Simulation summary

DFT-r2SCAN run on radium neptunium nitride (Ra3Np2N6) (I4/mmm, #139) finished: neptunium 6d occupation number per atom = 2.3, occupied Np 6d band center relative to the Fermi level = -3.31 eV, neptunium 5f occupation number per atom = 3.9, occupied Np 5f band center relative to the Fermi level = -1.20 eV, nitrogen 2p occupation number per atom = 3.9, occupied N 2p band center relative to the Fermi level = -1.85 eV